First-principles data

* a-InGaZnO₄, O atom (bonded to 1 In, 2 Ga and 1 Zn at 1.87 to 2.27 Å), defect-free, quenched sample 6: r2SCAN with semicore states (remark: such values missed their lab check; a learned potential made the glass) NQCC C_Q for ¹⁷O 2.77 MHz